Simulation summary

Within B2GP-PLYP-D3(BJ)//ωB97X-D3(BJ), the gas-phase ion-pair formation e⁻ + SbH2Et → SbHEt⁺ + H⁻ + e⁻ (remark: not checked against measurements) is found to have a thermochemical threshold at 0 K of 9.94 eV.
Within r2SCAN with HSE06 band edges, interstitial zinc (Zn_i) in alpha-quartz SiO2 (remark: a lower state may be missing; a charge may not be stable; the host's gap may be too narrow; the carriers probably lie mostly on the host's atoms) is found to have a transition level ε(+1/0) measured from the VBM of 4.70 eV and a transition level ε(+1/0) measured down from the CBM of 3.09 eV.
CaRh2P2 (I4/mmm) (r2SCAN structure) was studied in r2SCAN+SOC, where its Fermi velocity averaged over the Fermi surface equals 3.62 ×10⁵ m/s.
The band of the bend of SiH bonded to two Ge and Si (2 modes per cell) at the reacting site after the step SiH4(g) → SiH3* + H* (at the two atoms of one dimer (bare Si and bare Si)) on clean Si0.5Ge0.5(001)-2×1 (cell area 2.5 nm²) was studied in DFT-PBEsol (remark: the product may have lower forms), where its mean harmonic wavenumber weighted by IR intensity equals 574 cm-1.
An O atom (bonded to 1 In and 2 Ga at 1.87 to 2.23 Å) in non-crystalline InGaZnO4 formed by cooling at 270 kelvin per picosecond (pristine structure from quench run 1) was studied in HSE06 on r2SCAN geometries (remark: such values missed their lab check; a learned potential made the glass), where its ¹⁷O quadrupole coupling constant (C_Q) equals 3.93 MHz.
An O atom (of a hydroxyl; neighbours In at 2.27 Å (which has 6 O), In at 2.30 Å (5 O), In at 2.32 Å (6 O); H at 0.977 Å; 0.98 Å from the defect) at interstitial H (charge -1; as a hydroxyl; nearest metals In at 2.3 Å, In at 2.4 Å, In at 2.4 Å, In at 2.8 Å and In at 2.9 Å) in amorphous In-Ga-Zn oxide (In:Ga:Zn = 3:1:2) was studied in HSE06 on r2SCAN geometries (remark: such values missed their lab check; a learned potential made the glass; it may ionize in a larger cell; metals trap two of the electrons, and in HSE06 such forms are almost never as stable as charge +1), where its ¹⁷O quadrupole coupling constant (C_Q) equals -5.76 MHz and its EFG asymmetry parameter η equals 0.18.
The etch step *HfCl + HCl(g) → *HfCl-Cl + H (on 1 O) (HCl splitting its H-Cl bond; once the site has reacted with 1 HCl) on uncovered monoclinic HfO2 (001) (1.06 nm² surface cell) was studied in r2SCAN+rVV10 (remark: not checked against measurements; other bonds change too; the surface is metastable, as it has a lower form), where its reaction energy of the same dissociation from separated reactants to the lowest-energy product found (bonding may differ from the equation) equals -1.53 eV.
An In atom (bonded to 5 O at 2.09 to 2.18 Å) in amorphous InGaZnO_x (In/Ga/Zn molar ratio 4/2/3) (pristine structure from quench run 3) was studied in LAK on r2SCAN geometries (remark: such values missed their lab check, which had only other elements; a learned potential made the glass), where its QCC C_Q for In-115 equals 226 MHz.
S occupying an Al site at the coincidence-site-lattice Σ7 (321)[-111] symmetric tilt boundary in CsCl-type NiAl (one impurity atom per 0.92 nm²) was studied in DFT-PBEsol (remark: not checked against measurements), where its impurity segregation energy at the most favourable site with respect to a substitutional lattice site in bulk NiAl (negative = exothermic) equals -1.02 eV.
Within PBEsol + Boltzmann transport with a constant mean free path, Hg2AsF6 (C2/m, No. 12) (r2SCAN cell and atomic positions, with b > c > a) (remark: not checked against measurements; without dispersion, so weakly bound layers or chains may lie too far apart) is found to have an orbital contribution to the transverse MR ratio (3-axis avg., B·λ = 100 T·nm) of 0.22 %, an orbital contribution to the transverse MR ratio (3-axis avg., B·λ = 1000 T·nm) of 22 %, a longitudinal orbital MR (three-axis average, field × mean free path = 100 T nm) of 0.011 % and a longitudinal orbital MR (three-axis average, field × mean free path = 1000 T nm) of 0.66 %.
Cl on O's site next to interstitial O in alpha-Al2O3 (R-3c) (charge +1, atom: Al with 5 O at 1.76 to 2.04 Å and 1 Cl at 2.30 Å, 2.3 Å from the defect) was studied in DFT-r2SCAN, where its ground-state Bader charge of Al equals 2.50 e and its Bader charge difference Δq of Al (defective minus pristine crystal) equals -0.01 e.
Within RPBE//r2SCAN+rVV10, the reaction NH3(g) → NH2* + H* (dissociative adsorption) at two neighbouring top atoms (bare Si and bare Si) on otherwise hydrogen-terminated Si(111) surface (1.15 nm² surface cell) (remark: not checked against measurements) is found to have a reactant adsorption energy (negative if bound) of -1.07 eV and a reaction energy relative to the separated reactants of -2.09 eV.
CNC(CH2)NC(ads) → CH2CNC(ads) + CN(ads) on mixed-terminated (Co/Si) CoSi(100) was studied in harmonic transition-state theory on rev-vdW-DF2 (remark: this method missed its lab check on barriers), where its log10 of the forward rate constant in s⁻¹ at 200 °C equals 1.6, its log10 of the forward rate constant in s⁻¹ at 300 °C equals 3.4, its log10 of the forward rate constant in s⁻¹ at 400 °C equals 4.8 and its log10 kb (s⁻¹ per site, unit coverages) at 300 °C equals 2.6.
Within DFT-r2SCAN, monoclinic (P21/c) Hf0.5Zr0.5O2 with Be on 3.12% of the cation sites and compensating vacancies on 1.56% of the O sites (clamped to the polar phase's (001) plane at -2% biaxial strain, in its own lowest orientation, one quasi-random Zr16Hf15BeO63 cell) (remark: not checked against measurements) is found to have a shortest pseudocubic lattice parameter of 4.948 Å, an intermediate edge length of the pseudocubic cell of 5.156 Å and a longest pseudocubic lattice constant of 5.378 Å.
Within rev-vdW-DF2, Cu_i (within the layer) in free-standing single-layer InSe is found to have a lowest-energy charge state for a mid-gap Fermi level of 1 e.
Within RPBE//rev-vdW-DF2, CH3C(C)CH(ads) on O-precovered Ru(0001) with an O areal density of 9.8 × 10^14 cm⁻² (surface cell area 1.02 nm²) (remark: the same calculation in rev-vdW-DF2 missed its lab check on clean surfaces) is found to have a formation energy referenced to gas-phase CH4 and H2 of 5.45 eV and a ΔE_ads relative to the clean surface (positive = weaker adsorption) of 1.15 eV.
Within DFT (LDA), Ge-doped layered hexagonal Zn0.67Mg0.33O with charge-compensating cation vacancies (Ge on 2.08%, vacancies on 2.08% of cation sites), layers held flat (stress-free, Zn30Mg16GeO48 SQS supercell, one configuration) (remark: not checked against measurements) is found to have a lattice parameter a of 3.404 Å and a lattice constant c of 4.295 Å.
Within RPBE ΔSCF on r2SCAN+rVV10 geometries, a C atom (in C2F3O2; bonded to 2 O and C) of reacted CF3COOH (split into C2F3O2 (on Ir) and H (on O)) on (111) surface of iridium with 25% of its fcc hollows occupied by oxygen in a 2×2 superstructure (surface concentration Γ = 0.98 nm⁻²) (remark: not checked against measurements; other products may be lower) is found to have a ΔBE(C 1s) vs. C bonded to 2 O and C in CF3COOH(g) after adding Φ of the adsorbate-free surface of -3.37 eV.
surface-bound SiHI2 on silicon-terminated C54-TiSi2(111) was studied in optB88-vdW//rev-vdW-DF2 (remark: the same calculation in rev-vdW-DF2 missed its lab check), where its formation energy w.r.t. HI(g) + SiH4(g) + H2(g) equals -2.49 eV.
Within r2SCAN on r2SCAN+rVV10 geometries, a C atom (in CH3; bonded to 3 H, and to 3 Cu of the surface) of reacted ZnMe2 (split into CH3Zn (on Cu) and CH3 (on Cu)) on bare Cu(111) (coverage 1.14 per nm²) (remark: other products may be lower) is found to have a ground-state Bader charge of C of -0.39 e, a Bader charge of C with the core hole (hole charge included) of -1.22 e and a Bader electrons gained by the adsorbate upon core-hole creation (overestimates the charge transfer) of 0.65.
Within r2SCAN-D4//PBE0-D3(BJ), the gas-phase reaction Si(NMe2)3(NiPr2) → Si(NHiPr)(NMe2)3 + propene (remark: not checked against measurements) is found to have a one-step activation enthalpy at 298 K of 280.3 kJ mol⁻¹.
the gas-phase dissociation Zr(NMe2)(OH)⁻ → Zr(NMe2)⁻ + OH was studied in ωB97M-V//ωB97X-D3(BJ) (remark: not checked against measurements), where its dissociation energy (T = 0 K) equals 5.48 eV.
The reaction [CHO2]* + MoCl5 → Cl* + [CHO2]MoCl4* at a full inhibitor layer of HCOOH (bound by HCOOH → CHO2* + ½ H2; 7.4 per nm²) on bare W(110) (1.48 nm² cell) was studied in r2SCAN+rVV10, where its transition-state Mo–O distance (reacting atoms) equals 2.67 Å, its transition-state Mo–Cl distance (reacting atoms) equals 2.31 Å, its transition-state Cl–W distance (reacting atoms) equals 5.42 Å and its transition-state O–W distance (reacting atoms) equals 3.23 Å.
A Cl atom (bonded to Cl, and to N of the surface) of intact adsorbed Cl2 on NH2/NH-terminated a-Si3N4 (4.3 NH2 nm⁻², 4.3 NH nm⁻²) (surface concentration Γ = 0.86 nm⁻²) was studied in r2SCAN on r2SCAN+rVV10 geometries (remark: one small patch, and a learned potential made the glass; the surface is metastable, as it has a lower form; less sure, as electrons probably drifted into a level that the hole pulls down), where its Bader charge of Cl with the core hole (hole charge included) equals 0.31 e and its Bader electrons gained by the adsorbate upon core-hole creation (overestimates the charge transfer) equals 0.48.